Simulation summary

PBEsol0 gives W3MoTe8 (P-6m2) a theoretical largest energy gap near the Fermi level of 1.931 eV and a theoretical HOMO-LUMO gap of 1.931 eV.
mBJ gives Zr(Hf) in monoclinic hafnium(IV) oxide (12.5% Zr doping) a theoretical largest energy gap near the Fermi level of 5.333 eV and a theoretical HOMO-LUMO gap of 5.333 eV. Experimentally, undoped HfO2 (monoclinic, P21/c) has a band gap of 5.8 eV.